Compound & Space group & System & Theory & Metastable (+/0) CTL above the VBM [eV] & Metastable (+/0) CTL below the CBM [eV] & Metastable (0/−) CTL above the VBM [eV] & Metastable (0/−) CTL below the CBM [eV] & Metastable (−/2−) CTL above the VBM [eV] & Metastable (−/2−) CTL below the CBM [eV] \\
\hline
monoclinic HfO2 & P21/c & Sn on Hf's site next to interstitial Cu & hybrid DFT (HSE06) & 4.26 & 1.43 & 4.00 & 1.69 & 5.41 & 0.28 \\